Simulation summary

rhombohedral UNi4Pt in #160 | PBEsol | ΔE_mix vs. F-43m UPt5 and F-43m UNi5 -0.480 meV/atom